Simulation summary

AlBi3In4Sb2 (space group C2, No. 5) by DFT (PBEsol) -> energy of mixing from In4AlSb5 and In4AlBi5 in the I-4 structure 2.013 meV/atom